Calculated properties

Formula	Space group	Functional	V/N [Å3/atom]
lithium beryllium aluminum sulfide (LiBe2AlS4)	Pmn2_1, no. 31	PBE	17
silver zinc tin sulfide (Ag2ZnSnS4)	I-4, no. 82	r2SCAN	23
K2Be(SO4)2	C2, no. 5	HSE06	15
Ti3Ni3Sb4	I-43d	r2SCAN+rVV10	17